{"compound": "GdZn12", "space_group": "I4/mmm", "method": "r2SCAN", "number of electrons in occupied 5d states per Gd atom": 3.4, "occupied Gd 5d band center relative to the Fermi level [eV]": -2.20, "number of electrons in occupied 4f states per Gd atom": 7.0, "occupied Gd 4f band center relative to the Fermi level [eV]": -5.44, "number of electrons in occupied 3d states per Zn atom": 10, "occupied Zn 3d band center relative to the Fermi level [eV]": -7.79}
{"compound": "Y4NiIn3", "space_group": "P4/mmm", "method": "r2SCAN", "number of electrons in occupied 4d states per Y atom": 2.1, "occupied Y 4d band center relative to the Fermi level [eV]": -1.98, "number of electrons in occupied 3d states per Ni atom": 8.9, "occupied Ni 3d band center relative to the Fermi level [eV]": -1.76, "number of electrons in occupied 5s states per In atom": 1.1, "occupied In 5s band center relative to the Fermi level [eV]": -5.83}